Calculated properties

Q: What does PBE-D4 give for Sn-doped GaPO4 (ATO framework) with a charge-compensating proton?
A: The binding of NH3 is 106 kJ/mol, the binding of H2O is 79.8 kJ/mol, the density is 3.07 g/cm³ and the largest sphere that passes is 3.7 Å.